Computed values

Task: estimate the r2SCAN+rVV10 result for the band of the symmetric C-H stretch of CH3 bonded to N (6 modes per cell) at the reacting site after the step O-H* + HfCp(NMe2)3 → O-Hf(NMe2)3* + CpH on α-cristobalite SiO2(101) surface with 4.9 single silanol groups per nm² (1.6 nm² per periodic cell) (remark: not checked against measurements; the product may have lower forms).
Answer: infrared intensity (per cell, field normal to the surface) 110 km/mol